DFT results

DFT (r2SCAN) run on Ir4Mg7La3 in C2/m, No. 12 finished: DOS at EF with SOC = 0.40 per eV per atom, atomisation energy per atom including spin-orbit effects = 3.98 eV atom⁻¹
r²SCAN + spin-orbit coupling run on MnCrV2 in F-43m, No. 216 finished: spin magnetization = 0.09 T
DFT (r2SCAN) run on ThRb5O5 in C2/m, No. 12 finished: nearest-neighbour Th–O distance = 2.23 Å, nearest-neighbour Rb–O distance = 2.74 Å
DFT (r2SCAN) run on ScY3Si2 in Immm, No. 71 finished: cell volume per atom = 24.2 Å³ per atom
DFT (r2SCAN) run on Ga3KRb2F12 in R-3m, No. 166 finished: ΔE(VB1–VB2) = 0.00 eV
DFT (r2SCAN) run on IrV in Cmmm, No. 65 finished: mean Bader atomic volume of vanadium = 9.1 Å^3, mean Bader atomic volume of iridium = 18.4 Å^3
DFT (r2SCAN) run on PbFCl-type LaSF finished: ΔE(VB1–VB2) = 0.00 eV
DFT (r2SCAN) run on SrPtSn in C2/m finished: R at λ = 450 nm = 38 %, R at λ = 550 nm = 48 %, R at λ = 633 nm = 54 %, R at λ = 650 nm = 55 %
DFT (r2SCAN) run on GaPd4MgSc2 in R-3m, No. 166 finished: cell volume per atom = 16.4 Å³ per atom
DFT (r2SCAN) run on Ir3TaTi2 in Pmma, No. 51 finished: number of 3d electrons per titanium atom in filled states = 2.8, centroid of the occupied Ti 3d PDOS (EF = 0) = -2.72 eV, number of 5d electrons per tantalum atom in filled states = 3.9, centroid of the occupied Ta 5d PDOS (EF = 0) = -3.18 eV, number of 5d electrons per iridium atom in filled states = 7.9, centroid of the occupied Ir 5d PDOS (EF = 0) = -3.53 eV
DFT (r2SCAN) run on PdCuTl2Cl6 in I4/mmm, No. 139 finished: saturation magnetic polarisation Js = 0.029 T, spin polarization of the density of states at the Fermi level = -17 %
DFT (r2SCAN) run on PtAs in P-3m1, No. 164 finished: CIE L* = 81, CIELAB a* = -6, CIELAB b* (+ yellow, − blue) = -5, C*ab = 8
r²SCAN+rVV10 run on MgBaK2Br6 in P21/c, No. 14 finished: average Bader charge of K = 0.85 e, average Bader charge of Ba = 1.55 e, average Bader charge of Mg = 1.72 e, average Bader charge of Br = -0.83 e
r²SCAN+rVV10 run on Ba4Se3Br in I4/mmm, No. 139 finished: mean Bader atomic volume of barium = 29.1 Å^3, mean Bader atomic volume of selenium = 43.2 Å^3, mean Bader atomic volume of bromine = 38.5 Å^3
r²SCAN+rVV10 run on AgTl3Te2 in P21/c, No. 14 finished: elastic shear modulus = 10.3 GPa, elastic modulus = 27.8 GPa, Poisson's ratio = 0.34, density ρ = 8.84 g/cm³, hydrostatic bulk modulus = 28.6 GPa, universal elastic anisotropy (AU) = 0.94
DFT (r2SCAN) run on V2CrTe3Se in Cm, No. 8 finished: formation energy = -0.64 eV atom⁻¹
DFT (r2SCAN) run on InZn2Ta in P4/mmm, No. 123 finished: real permittivity ε′ at 633 nm = 12, absorptive part ε2 of the complex permittivity for 633 nm light = 17
DFT (r2SCAN) run on PtInSi in P4/nmm finished: average Bader charge of Pt = -1.78 e, average Bader charge of In = 0.57 e, average Bader charge of Si = 1.21 e
DFT (r2SCAN) run on Pd2Y5As in I4/mcm, No. 140 finished: unscreened plasma energy of the conduction electrons = 1.94 eV, minimum unscreened ħω_p over polarizations = 1.89 eV, first (lowest) plasmon energy = 13.12 eV, −ε1/ε2 at 633 nm = 0.35, solar absorptivity of the opaque material = 46 %, VLT (10 nm film) = 41 %
DFT (r2SCAN) run on Mo5Ta in Cmmm, No. 65 finished: CIE L* = 81, CIELAB a* = 1, CIELAB b* (+ yellow, − blue) = -1, C*ab = 2
r²SCAN+U shifted to the HSE06 gap run on NiCr3S6O24 in R3, No. 146 finished: ordinary refractive index at 589 nm = 1.46, nc(589 nm) = 1.21
r²SCAN+rVV10 shifted to the HSE06 gap run on VPbO3Cl in Pnma, No. 62 finished: E_onset (direct absorption, α = 1/μm) = 3.33 eV, computed E_onset − Eg = 0.16 eV, E_onset (direct absorption, α = 10/μm) = 3.44 eV, direct contribution to the absorption coefficient at 589 nm = 0.00 per μm, ideal solar cell efficiency η (thickness L = 0.5 μm, direct absorption) = 2.0 %
DFT (r2SCAN) run on HfV4Mo5 in P4/mmm finished: small-sphere absorption in water over the 400–700 nm range = 11 μm²/μm³, small-sphere absorption in water over the 700–1350 nm range = 3.9 μm²/μm³
DFT (r2SCAN) run on HfTi5C3 in C2/m finished: nearest-neighbour Ti–C distance = 2.10 Å, nearest-neighbour Hf–C distance = 2.19 Å